Computed values

Within DD-RSH-CAM, CsBi2F7 [Cmmm] (+1.5% uniaxial strain along [001], other dimensions held) is found to have a computed bandgap of 7.11 eV.
Within HSE, Ti2TaZrN4 [I4/mmm] (on the lattice of Ti2TaNbN4) is found to have a computed bandgap of 0.00 eV.
MgBeZnSe3 [No. 156] (+2.4% [1-100]/[0001] shear strain) was studied in GGA-PBEsol, where its computed bandgap equals 2.04 eV.
Within LDA, BN [No. 216] (+2.4% (110) biaxial strain, out-of-plane dimension fixed) is found to have a computed bandgap of 4.16 eV. Experimentally, unstrained BN (zincblende, F-43m) has a band gap of 6.4 eV (300 K, indirect).
Hf3PbO8 [No. 71] ((001) biaxial strain, ε = -3%) was studied in HSE12, where its computed bandgap equals 4.02 eV.
Ca3NP [No. 194] was studied in LDA, where its computed bandgap equals 0.70 eV.
MoWSe3Te [P3m1] was studied in r²SCAN+rVV10, where its computed bandgap equals 0.89 eV.
W2IrRu [No. 139] (cell parameters taken from W2IrCo) was studied in LDA, where its computed bandgap equals 0.00 eV.
InGaAlSbP4 [No. 6] was studied in HSE, where its computed bandgap equals 0.00 eV.
2H-AgAlO2 ([1-100] axis strained by +2.25%, remaining dimensions unchanged) was studied in DD-RSH-CAM, where its computed bandgap equals 3.42 eV. In experiments on unstrained AgAlO2 (β, cristobalite type), the band gap is 2.95 eV.
MgPdO3 [No. 182] was studied in SCAN+rVV10, where its computed bandgap equals 1.83 eV.
KB3S5 [No. 1] (+2.4% uniaxial strain parallel to [010]) was studied in r²SCAN+D3(BJ), where its computed bandgap equals 2.91 eV.
Mg2CoZn2Cu [C2/m] was studied in WC, where its computed bandgap equals 0.00 eV.
Within r²SCAN+D3(BJ), Ga2AlTe3 [C2/m] (+2.4% uniaxial strain along [010]) is found to have a computed bandgap of 1.36 eV.
Ca2RhAuN [P4/mmm] was studied in HSE, where its computed bandgap equals 0.00 eV.
YMoB4 [P6/mmm] was studied in MS1, where its computed bandgap equals 0.00 eV. In experiments on YMoB4 (Pbam), the band gap is 0.28 eV (resistivity vs temperature).
NaBi2TaO6 [No. 146] ((10-10) biaxial strain, ε = +1.5%) was studied in HSEsol, where its computed bandgap equals 4.12 eV.
Within RS-DDH, Na2YScSeS3 [No. 6] is found to have a computed bandgap of 3.10 eV.
Au2PdCuIn2 [C2] was studied in HSE, where its computed bandgap equals 0.00 eV.
Within HSE, LuNi2P2 [P-3m1] is found to have a computed bandgap of 0.00 eV.
Within HSE, In2STe2 [No. 9] is found to have a computed bandgap of 2.00 eV.
Within HSE, GeC [No. 160] (cell parameters taken from SiC) is found to have a computed bandgap of 2.82 eV.
In2GaAl3Sb6 [No. 157] was studied in evGW0@PBEsol, where its computed bandgap equals 0.98 eV.
Within evGW0@r²SCAN, LiY2AuO2Te2 [No. 115] is found to have a computed bandgap of 1.56 eV.